Within r2SCAN+rVV10//rev-vdW-DF2, the reaction (CH3)3CNH2* → CH3C(CH2)(CH3)NH2* + H* on Ru(0001) precovered with 1.9 (Cp) per nm² (1.59 nm² cell) (remark: the same calculation in rev-vdW-DF2 missed its lab check on clean surfaces' barriers; the clean surface's cell may differ in width) is found to have a coverage-induced shift of the transition-state energy from its clean-surface value, both relative to the gas phase of 0.49 eV.